With HSE, we obtain for an O vacancy near the interface of SiO2 on Si3N4 (model 2) (3.2 Å into the amorphous SiO2 from interface 1, at a site bonded to 2 Si) (remark: one site in one model; shallow levels aren't counted) a lowest-formation-energy charge state with the Fermi level at the valence band edge of amorphous Si3N4 of 2 e and a stable charge state with the Fermi level at the conduction band minimum of a-Si3N4 of -1 e.
With r²SCAN, we obtain for an O atom (bonded to 3 In; 2.78 Å from the defect) at interstitial H (charge -1; as a hydroxyl; nearest metals Ga at 2.5 Å, In at 2.6 Å, In at 2.6 Å, Ga at 2.6 Å and In at 3.1 Å) in a-InGaZnO (In:Ga:Zn = 3:1:1) (remark: not checked against measurements; a learned potential made the glass; metals trap two of the electrons, and in HSE06 such forms are almost never as stable as charge +1; without the cell's charged background, about 0.2 eV higher per unit of positive charge; with the core hole its sign may differ) a ΔE_B(O 1s, initial state) with respect to the pristine-film O average of -0.65 eV and an initial-state O 1s core-level binding energy shift relative to the same atom in the defect-free structure of 0.28 eV.
Calculations on Li on the Mg site (Li_Mg) in ordered Mg0.25Zn0.75Se in P-43m (an ordered alloy) with DD-RSH-CAM yield a Li–Se nearest-neighbour bond length for charge +1 of 2.34 angstrom and a lithium displacement from the lattice site in the +1 charge state of 0.43 angstrom.
With HSE06 on r2SCAN geometries, we obtain for an O atom (bonded to 2 In and 1 Ga at 1.83 to 2.10 Å) in a-InGaZnO (In:Ga:Zn = 5:1:6) (defect-free, quenched sample 5) (remark: such values missed their lab check; a learned potential made the glass) a nuclear quadrupole coupling constant C_Q of ¹⁷O of 4.79 MHz.
With LAK on r2SCAN geometries, we obtain for chlorine-doped α-Ga2O3, R-3c, with Cl substituting for 1.04% of the O atoms (6.5×10²⁰ /cm³) (periodic array of neutral dopants, at the undoped r2SCAN lattice, no spin-orbit coupling) (remark: the same calculation in HSE06 missed its lab check) a calculated E_g(doped) − E_g(undoped), taken between host-like band edges of 0.019 eV.
With r2SCAN+rVV10, we obtain for a single Li adatom on free-standing monolayer h-BN with one B monovacancy under 4% biaxial tensile strain (where it lands, in a periodic sheet of 71 atoms) an E_HOMO vs. vacuum level on the side with the atom of -5.81 eV and an E_LUMO − E_vac (atom side) of -4.68 eV.
Calculations on In-doped MgZnO2 (Pmc2₁), 6.25% In_Zn, 1.3×10²¹ cm⁻³ (ordered alloy, periodic array of neutral dopants, at the undoped r2SCAN lattice, no spin-orbit coupling) with TASK on r2SCAN geometries (remark: not checked against measurements) yield a Fermi level position above the CBM (pristine host, same electron density, compensating jellium) of 1.032 eV.
Calculations on N on O's site next to S on O's site in wurtzite ZnO in P63mc (in its lowest form at each charge) with HSE (remark: not checked against measurements) yield a defect relaxation volume for q = 0 of 13.0 Å³, a slope of the defect formation energy versus biaxial strain in the (001) plane (tensile positive) for charge state 0 of -151 meV/%, a rate of change of the formation energy with uniaxial-stress tensile strain along [100], q = 0, lowest value over orientations of -50 meV/% and a maximum ∂E_form/∂ε over orientations, uniaxial tension along [100] with lateral relaxation, charge state 0 of -39 meV/%.